DFT results

| formula | space group | system | method | electron band mass [m0] |
|---|---|---|---|---|
| AuLaO2 | #58 | +1.5% biaxial strain in the (010) plane | AM05 | 0.42 |
| HgZnCuBS4 | #82 | on the lattice of CuZnHgBSe4 | r2SCAN | 0.11 |